Calculated properties

Within r2SCAN, AlSnSbO6 [P-31c] is found to have a low-frequency dielectric constant of 11.2.

In the lab, Cu3SbSe4 (I-42m) shows a band gap of 0.3 eV (direct, approximate). Within r2SCAN, famatinite-type Cu3SbSe4 is found to have a calculated bandgap energy of 0.00 eV.

CaZnSiO4·H2O [Cc] was studied in r2SCAN, where its ΔH_f equals -2.29 eV atom⁻¹.

Within r2SCAN, Cu2InGaS4 [I-4] (at 300 K) is found to have a heat-carrier mean free path (median) of 160 nm, a median group velocity of heat-carrying phonons of 2.5 km/s and a median heat-carrier lifetime of 63 ps.

Cs3VO8C [Cm] was studied in r2SCAN (remark: signs depend on the cell's orientation), where its piezoelectric coefficient e31 equals 0.09 C m⁻², its piezoelectric coefficient e32 equals -0.08 C m⁻², its piezoelectric coefficient e33 equals 0.09 C m⁻² and its piezoelectric coefficient e35 equals 0.05 C m⁻².

Ba2MgGa2P4 [C2/m] was studied in r2SCAN, where its RMS atomic displacement (Ga, a axis, 298 K) equals 0.102 Å, its root-mean-square displacement of gallium atoms along b at 298 K equals 0.093 Å, its Ga c-axis RMS displacement at 298 K equals 0.108 Å, its RMS atomic displacement (P, a axis, 298 K) equals 0.103 Å, its root-mean-square displacement of phosphorus atoms along b at 298 K equals 0.095 Å and its P c-axis RMS displacement at 298 K equals 0.098 Å.

Within r2SCAN and r2SCAN+rVV10, Rb2Si2S5 [C2/c] is found to have a low-frequency dielectric constant of 6.3.

Electrons in CuZn2AlSe4 [I-42m] was studied in r2SCAN+SOC, where its Seebeck coefficient at 600 K and a carrier concentration of 1e+18 cm⁻³ equals -335 μV K⁻¹, its Seebeck coefficient at 600 K and a carrier concentration of 1e+19 cm⁻³ equals -155 μV K⁻¹ and its Seebeck coefficient at 600 K and a carrier concentration of 1e+20 cm⁻³ equals -48 μV K⁻¹.